Calculated properties

Within DD-RSH-CAM with spin-orbit coupling, Sr2HgS3 (space group No. 12) is found to have a calculated lowest direct band-to-band transition energy minus band gap in DD-RSH-CAM of 0.47 eV.

Within r2SCAN, Heusler Ni2ZrGa (space group No. 225) is found to have a theoretical density of 8.30 g/cc, an E_coh per atom of 5.00 eV/atom and a D(EF) of 0.80 per eV per atom.

Li4CaSn4Te7 (space group P21/m) was studied in HSE06, where its calculated band gap Eg equals 1.23 eV.

wurtzite CdS was studied in r2SCAN, where its magnetic moment per atom equals 0.00 μB per atom.

Within r2SCAN, Lu2PI2 (space group No. 164) is found to have a ρ(300 K) for 8 nm × 8 nm wire from r2SCAN of 39.5 micro-ohm cm.

VNiSb (space group P63/mmc) was studied in r2SCAN, where its calculated band gap Eg equals 0.00 eV.

LuOI (space group Pmmn) was studied in derived from perturbation theory for the dielectric response (r²SCAN), where its difference between the two highest principal refractive indices equals 0.154.

TlMnF4·H2O (space group No. 15) was studied in r²SCAN+U, where its magnetic moment per atom equals 0.00 μB per atom.